Calculated properties

Within rev-vdW-DF2, a cluster of 4 Cu atoms on adsorbate-free Si(100) in the p(2×2) buckled-dimer reconstruction (lowest total energy among the structures sampled, no cluster-surface reaction) (remark: the same calculation in r2SCAN+rVV10 missed its lab check; may include a change of the surface itself; an atom lies within the surface) is found to have an E_(N−1) + E1 − EN (adsorbed clusters and isolated adatom) of 0.34 eV.
Within RPBE, Ag_3 on clean TiN(100) (lowest total energy among the structures sampled, no cluster-surface reaction) (remark: the same calculation in r2SCAN+rVV10 missed its lab check; the program warned about an electronic state) is found to have an E_(N−1) + E1 − EN (adsorbed clusters and isolated adatom) of 0.71 eV.
a 6-atom tungsten cluster supported on bare β-Si3N4(0001) (lowest total energy among the structures sampled, no cluster-surface reaction) was studied in GGA-PBEsol (remark: the same calculation in r2SCAN+rVV10 missed its lab check; an atom lies within the surface; rests on an intact structure that is metastable against reacting with the surface; the surface is metastable, as it has a lower form), where its E_(N−1) + E1 − EN (adsorbed clusters and isolated adatom) equals -0.07 eV.
Within r2SCAN+rVV10, Al_6 supported on hydroxylated α-Al2O3 (0001) with 15.3 bridging OH/nm² (lowest total energy among the structures sampled, no cluster-surface reaction) (remark: this method missed its lab check; may include a change of the surface itself; rests on an intact structure that is metastable against reacting with the surface) is found to have an E_(N−1) + E1 − EN (adsorbed clusters and isolated adatom) of 1.84 eV.
Within GGA-PBEsol, a 6-atom Ir cluster on α-cristobalite SiO2(101) with 4.9 NH2 per nm² (lowest form found, unreacted with the surface) (remark: the same calculation in r2SCAN+rVV10 missed its lab check; may include a change of the surface itself; rests on an intact structure that is metastable against reacting with the surface; the program warned about an electronic state; the surface is metastable, as it has a lower form) is found to have an E_(N−1) + E1 − EN (adsorbed clusters and isolated adatom) of 2.52 eV and a fragmentation energy into adsorbed clusters of 4 and 2 atoms of 3.47 eV.
Within r2SCAN+rVV10, Mo ad-cluster of 6 atoms on Cu(100) (lowest total energy among the structures sampled, no cluster-surface reaction) (remark: this method missed its lab check; rests on an intact structure that is metastable against reacting with the surface; the program warned about an electronic state) is found to have an E_(N−1) + E1 − EN (adsorbed clusters and isolated adatom) of 2.60 eV.
a 4-atom molybdenum cluster supported on bare β-Mo2N(001) (lowest total energy among the structures sampled, no cluster-surface reaction) was studied in r2SCAN+rVV10 (remark: this method missed its lab check; rests on an intact structure that is metastable against reacting with the surface; the slab's magnetism may be an artefact), where its E_(N−1) + E1 − EN (adsorbed clusters and isolated adatom) equals 1.74 eV and its fragmentation energy into adsorbed clusters of 2 and 2 atoms equals 2.07 eV.
Within r2SCAN+rVV10, a 6-atom Ni cluster on monolayer MoSe2 (lowest form found, unreacted with the surface) (remark: this method missed its lab check; rests on an intact structure that is metastable against reacting with the surface) is found to have an E_(N−1) + E1 − EN (adsorbed clusters and isolated adatom) of 0.83 eV, a fragmentation energy into adsorbed clusters of 4 and 2 atoms of 1.13 eV and a fragmentation energy into adsorbed clusters of 3 and 3 atoms of 1.14 eV.